Within r²SCAN+rVV10, tetragonal Co₃Pt₇ (P4/mmm) is found to have a largest atomic magnetic moment of 2.25 Bohr magnetons, a magnetization of 0.72 T, an absolute value of the spin polarization at EF of 43 % and a lowest energy among non-FM spin configurations, referenced to FM of 9 meV per magnetic atom. FeSbO4 (Cmmm) was studied in r²SCAN+U, where its Gibbs free energy of OH adsorption equals 2.28 eV, its overpotential for the oxygen evolution reaction (OER) equals 1.10 V, its reaction free energy of the OH* → O* step equals 2.33 eV and its absolute deviation of ΔG_O − ΔG_OH from 1.6 eV equals 0.73 eV. Within r²SCAN, tetragonal Mg₃CuAu₄ (P4/mmm) is found to have a bulk modulus B0 of 104 GPa. Within r²SCAN+rVV10, averaged at 300 K, thortveitite-type Sc₂Si₂O₇ is found to have a direction-averaged hole mass of 3.74 m₀.